Computed values

With r2SCAN+rVV10, we obtain for the etch step (*O)SiF3 + ClF3(g) → *OClF2 + SiF4(g) (ClF3 breaking the last Si-O back bond; once the site has reacted with 2 HF) on single-silanol-terminated (101) surface of α-cristobalite SiO2 with a hydroxyl density of 4.9 nm⁻² (1.63 nm² cell) (remark: this method missed its lab check on barriers; a higher saddle may lie on the way; a lower path may exist; the saddle covers only a later part of the step) an intrinsic activation barrier (referenced to the adsorbed reactants) of 0.69 eV, a ΔETS vs. isolated reactants of 0.13 eV and a ΔE_overall (maximum of later-state minus earlier-state energy, incl. desorption) of 0.69 eV.